Calculated properties

| Compound | Space group | Case | Theory | Heat of formation [eV per atom] |
|---|---|---|---|---|
| Na4Al3Ge3O12(NO2) | Cc | no spin | r²SCAN | -2.20 |
| orthorhombic Er8Os5Cu3 | #25 | - | r²SCAN | -0.25 |
| CrZr31O15N33 | P1 | - | r²SCAN | -2.30 |
| orthorhombic Pb2ZrO6 | #60 | - | r²SCAN | -1.87 |
| monoclinic Tl4P2O7 | #15 | NSP calculation | r²SCAN | -1.79 |
| orthorhombic BaAl4O7 | #31 | - | r²SCAN | -3.29 |
| trigonal KNaPt4Al8 | #156 | - | r²SCAN | -0.79 |
| monoclinic Sn3Se4S | #12 | - | r²SCAN+rVV10 | -0.39 |